Simulation summary

RPBE//r2SCAN+rVV10 run on hydroxyl-covered MgO(111) with a starting bridging OH coverage of 13.1 nm⁻², after HCl adsorption to 2.2 nm⁻², reaction HCl(g) → HCl(surface, split or whole), 0.92 nm² cell (remark: not checked against measurements) finished: mean differential reaction energy over the range from zero to this coverage = -0.53 eV, average reaction energy from 1.1 per nm² to this coverage = -0.39 eV
HSE06//r2SCAN+rVV10 run on Ge(100)-(2×1), with one H on each dimer atom, after replacing 1.6 H per nm² by Br, reaction H(surface) + 1/2 Br2(g) → Br(surface) + 1/2 H2(g), 1.28 nm² cell (remark: r2SCAN+rVV10 missed its lab check on metals) finished: mean differential reaction energy over the range from zero to this coverage = -1.24 eV